{"compound": "RuO2", "space_group": "P42/mnm", "system": "(110) surface, rutile-type structure, 15.8 Å slab, relaxed in the 1×1 cell, cut between atomic planes 0.70 Å apart, with O outermost on both sides, for the O atom 2.39 Å below the outermost atom", "method": "DFT (r2SCAN)", "vertical shift from the bulk lattice site (positive towards the vacuum) [Å]": 0.01, "lateral displacement relative to the bulk-terminated position [Å]": 0.00, "QTAIM atomic charge [e]": -0.94, "shortest oxygen-ruthenium distance [Å]": 1.926}